VRu4Ge3 (I4/mmm) was studied in r²SCAN, where its formation energy equals -0.30 eV per atom. Ba2IrO6 (Fm-3m) (+1.5% biaxial strain in the (110) plane) was studied in r2SCAN+SOC, where its density of states within about 0.2 eV of the Fermi level equals 0.623 states/eV per atom, its energy relative to the unstrained cell equals 2.120 meV/atom and its mean in-plane stress, positive in tension equals 1.468 GPa. Within optPBE-vdW, Cu2HgSnTe4 (I-42m) (-1.5% biaxial strain in the (100) plane) is found to have a volume of 31.4 Å³ per atom. MoFeIrSi (R3m) was studied in r²SCAN, where its volume equals 13.2 Å³ per atom. Within rev-vdW-DF2, HgB2C8N8 (P-3m1) is found to have an elastic constant C33 of 28.39 GPa, an elastic constant C44 of 4.97 GPa and a Poisson's ratio (Hill average) of 0.355. Within PET-OMat-S (machine-learned potential), antiperovskite Fe3CuN is found to have a formation energy of -0.06 eV per atom. In2GaAlN4 (Amm2) (+1% uniaxial strain along [100]) was studied in HSE, where its volume equals 13.1 Å³ per atom. Within HSE, InGeP (P3m1) (-1.5% biaxial strain in the (0001) plane) is found to have a computed band gap of 0.93 eV.